monoclinic Al1 As4 Ga2 In1 (Cm, no. 8) by HSE → energy of mixing from InAl3As4 and InGa3As4 in the Cm structure 1.493 meV/atom